Calculated properties

With ωB97M-V//ωB97X-D3(BJ), we obtain for the gas-phase dissociation Al(CH2tBu)Cl2⁺ → AlCl2⁺ + CH2tBu (remark: not checked against measurements) a dissociation energy at 0 K of 2.09 eV.